| crystal | symmetry | theory | heat of formation [eV atom⁻¹] |
|---|---|---|---|
| TiZn5 | Cmmm | PET-MAD-S 1.6 (machine-learned potential) | -0.17 |
| V4AuGa | Cmmm | HSE06 | -0.09 |